DFT results

r2SCAN+rVV10 gives Ba3NCl3 in C2/m, #12 a mean atomic volume of 31.9 Å³/atom. r²SCAN predicts that Mo2Co3Ga in P6_3/mmc, #194 has a magnitude of the Co quadrupole coupling constant of 22.9 MHz, a highest Co NQR frequency of 4.63 MHz, a Vzz(Ga) of -2.27 ×10²¹ V/m², a ηQ(Ga) of 0.00, a magnitude of the Ga quadrupole coupling constant of 9.40 MHz and a highest Ga NQR frequency of 4.70 MHz. r2SCAN+U gives HfV2F8 in C2/m an E above hull of 58 meV atom⁻¹, a mass density of 4.95 g/cm^3 and an E_form (SOC) of -3.436 eV per atom. r²SCAN predicts that Ag2Ga7 in P-31m has a number of electrons in occupied 4d states per Ag atom of 9.7, a centroid of the occupied Ag 4d PDOS (EF = 0) of -5.45 eV, a number of electrons in occupied 4s states per Ga atom of 1.2, a centroid of the occupied Ga 4s PDOS (EF = 0) of -5.64 eV, a number of electrons in occupied 4p states per Ga atom of 2.0 and a centroid of the occupied Ga 4p PDOS (EF = 0) of -4.36 eV.